{"formula": "amorphous SiO2 with 4.1 OH per nm²", "case": "trichloro(cyclopentadienyl)hafnium adsorbed on a full inhibitor layer of acetic acid (bound by AcOH + OH* → C2H3O2* + H2O; 3.4 per nm²), less one molecule per cell,, 1.45 nm² cell", "xc": "r2SCAN+rVV10", "remark": "not checked against measurements; one patch of a glass that a learned potential made; the slab has a lower form", "molecular adsorption energy (negative if bound) [eV]": -0.94}
{"formula": "amorphous Si3N4 with 4.3 NH2 and 4.3 NH per nm²", "case": "benzoic acid adsorbed, 1.16 nm² cell", "xc": "r2SCAN+rVV10", "remark": "not checked against measurements; one patch of a glass that a learned potential made; the slab has a lower form", "molecular adsorption energy (negative if bound) [eV]": -1.18}
{"formula": "bare ruthenium(0001)", "case": "HfI4 adsorbed on a full inhibitor layer of butylphosphonic acid (bound by BuPO3H2 → PC4H10O3* + ½ H2; 5.7 per nm²), less one molecule per cell,, simulation cell cross-section 1.57 nm²", "xc": "rev-vdW-DF2//r2SCAN+rVV10", "remark": "not checked against measurements; the reference layer relaxed to a lower form", "molecular adsorption energy (negative if bound) [eV]": -0.46}
{"formula": "bare tungsten(110)", "case": "pentakis(dimethylamido)tantalum adsorbed on a full inhibitor layer of acetic acid (bound by AcOH → C2H3O2* + ½ H2; 7.4 per nm²), less one molecule per cell,, simulation cell cross-section 1.48 nm²", "xc": "r2SCAN+rVV10", "remark": "not checked against measurements", "molecular adsorption energy (negative if bound) [eV]": -0.61}